Computed values

[EAM (force field)] NiPt2Pd2Fe3 (I4mm), 1 + 1 superlattice: atomic volume = 13.0 A^3/atom